Task: estimate the GGA-PBEsol result for RbCa2TaO5 (No. 71).
Answer: average volume per atom 14.5 A^3/atom

Q: What does PET-OMat-S (machine-learned potential) give for CsReCl6 (R-3)?
A: The minimum optical phonon frequency ω_min at the Γ point (imaginary modes negative) is 28.53 1/cm.

Q: What does r²SCAN give for ZrNi5 (No. 65) (-0.8% uniaxial strain along [010])?
A: The unit cell dimension a is 3.678 angstrom, the unit-cell edge length b is 10.63 angstrom, the lattice parameter c is 3.689 angstrom, the crystallographic density Dx is 8.862 g/cm^3, the mean nearest-neighbor separation is 2.490 angstrom and the minimum first-shell coordination distance d_min of Zr is 2.598 angstrom.

Task: estimate the r²SCAN result for Mo5Ir (No. 65) (remark: without LO-TO splitting).
Answer: top zone-centre optical mode 255 1/cm

Q: What does r²SCAN give for Cu3Sn (No. 194) (+1% biaxial strain in the (0001) plane)?
A: The ε⊥ (normal to the (0001) plane) is -0.804 %.

Task: estimate the r²SCAN-L result for Nb2PtPd (P4/mmm) (remark: doubtful).
Answer: mean carrier speed at the Fermi energy 4.890 10⁵ m/s

Q: What does r²SCAN give for ScPdZn (No. 63)?
A: The electronic DOS in a window of about ±0.2 eV centered on the Fermi energy is 0.548 states/eV per atom, the Drude ħω_p (rms average over x, y and z) is 4.830 eV and the ρ × λ (directional average) is 12.84 10⁻¹⁶ Ω m².

Q: What does MS2 give for PtAu (No. 129)?
A: The formation energy is 0.03 eV atom⁻¹.